First-principles data

At the r2SCAN meta-GGA level, ScTiIr [P-62m] shows a ħω_p of 2.38 eV, an rms Fermi velocity ⟨v_F²⟩^(1/2) of 1.75 ×10⁵ m/s, a ρλ of 17.8 ×10⁻¹⁶ Ω m², a smallest intraband plasma frequency of 1.89 eV, a plasma frequency along the direction where it is highest of 3.14 eV and a ρλ product along the best axis of 11.5 ×10⁻¹⁶ Ω m².

According to r2SCAN meta-GGA, Y3Pd5Si [Imma] has a ħω_p of 2.90 eV, an rms Fermi velocity ⟨v_F²⟩^(1/2) of 3.91 ×10⁵ m/s, a ρλ of 24.7 ×10⁻¹⁶ Ω m², a smallest intraband plasma frequency of 2.29 eV, a plasma frequency along the direction where it is highest of 3.65 eV and a ρλ product along the best axis of 16.2 ×10⁻¹⁶ Ω m².

According to r2SCAN meta-GGA, LaCo2Ga2B [P4/mmm] has a ħω_p of 3.34 eV, an rms Fermi velocity ⟨v_F²⟩^(1/2) of 4.09 ×10⁵ m/s, a ρλ of 19.8 ×10⁻¹⁶ Ω m², a smallest intraband plasma frequency of 2.57 eV, a plasma frequency along the direction where it is highest of 3.67 eV and a ρλ product along the best axis of 16.9 ×10⁻¹⁶ Ω m².

At the r2SCAN meta-GGA level, Co2Zn [I4/mmm] shows a ħω_p of 7.01 eV, an rms Fermi velocity ⟨v_F²⟩^(1/2) of 5.31 ×10⁵ m/s, a ρλ of 7.63 ×10⁻¹⁶ Ω m², a smallest intraband plasma frequency of 6.85 eV, a plasma frequency along the direction where it is highest of 7.09 eV and a ρλ product along the best axis of 6.69 ×10⁻¹⁶ Ω m².

At the r2SCAN meta-GGA level, C14 TiMn2 shows a ħω_p of 1.99 eV, an rms Fermi velocity ⟨v_F²⟩^(1/2) of 1.92 ×10⁵ m/s, a ρλ of 26.1 ×10⁻¹⁶ Ω m², a smallest intraband plasma frequency of 1.51 eV, a plasma frequency along the direction where it is highest of 2.70 eV and a ρλ product along the best axis of 14.7 ×10⁻¹⁶ Ω m².

At the r2SCAN meta-GGA level, Ag5Zn2Sn [Immm] shows a ħω_p of 7.27 eV, an rms Fermi velocity ⟨v_F²⟩^(1/2) of 11.3 ×10⁵ m/s, a ρλ of 11.0 ×10⁻¹⁶ Ω m², a smallest intraband plasma frequency of 6.74 eV, a plasma frequency along the direction where it is highest of 7.78 eV and a ρλ product along the best axis of 9.60 ×10⁻¹⁶ Ω m².

According to r2SCAN meta-GGA, NbRhP [Pnma] has a ħω_p of 3.02 eV, an rms Fermi velocity ⟨v_F²⟩^(1/2) of 2.89 ×10⁵ m/s, a ρλ of 16.7 ×10⁻¹⁶ Ω m², a smallest intraband plasma frequency of 2.83 eV, a plasma frequency along the direction where it is highest of 3.27 eV and a ρλ product along the best axis of 14.4 ×10⁻¹⁶ Ω m².

According to r2SCAN meta-GGA, Sc4RhAl3 [P4/mmm] has a ħω_p of 3.52 eV, an rms Fermi velocity ⟨v_F²⟩^(1/2) of 4.62 ×10⁵ m/s, a ρλ of 19.4 ×10⁻¹⁶ Ω m², a smallest intraband plasma frequency of 2.74 eV, a plasma frequency along the direction where it is highest of 3.86 eV and a ρλ product along the best axis of 16.3 ×10⁻¹⁶ Ω m².

At the r2SCAN meta-GGA level, HfZrAuC [R3m] shows a ħω_p of 3.08 eV, an rms Fermi velocity ⟨v_F²⟩^(1/2) of 3.73 ×10⁵ m/s, a ρλ of 22.8 ×10⁻¹⁶ Ω m², a smallest intraband plasma frequency of 2.02 eV, a plasma frequency along the direction where it is highest of 3.49 eV and a ρλ product along the best axis of 19.2 ×10⁻¹⁶ Ω m².

At the r2SCAN meta-GGA level, W4Co2C [Fd-3m] shows a ħω_p of 2.82 eV, an rms Fermi velocity ⟨v_F²⟩^(1/2) of 3.03 ×10⁵ m/s, a ρλ of 20.6 ×10⁻¹⁶ Ω m² and a spin polarization of the current of 59 %.

According to r2SCAN meta-GGA, RhPt8Al2 [C2/m] has a ħω_p of 3.37 eV, an rms Fermi velocity ⟨v_F²⟩^(1/2) of 2.73 ×10⁵ m/s, a ρλ of 13.7 ×10⁻¹⁶ Ω m², a smallest intraband plasma frequency of 2.65 eV, a plasma frequency along the direction where it is highest of 3.76 eV and a ρλ product along the best axis of 11.6 ×10⁻¹⁶ Ω m².

According to r2SCAN meta-GGA, La2AuGa10 [I4/mmm] has a ħω_p of 4.37 eV, an rms Fermi velocity ⟨v_F²⟩^(1/2) of 7.30 ×10⁵ m/s, a ρλ of 20.7 ×10⁻¹⁶ Ω m², a smallest intraband plasma frequency of 1.93 eV, a plasma frequency along the direction where it is highest of 5.18 eV and a ρλ product along the best axis of 15.0 ×10⁻¹⁶ Ω m².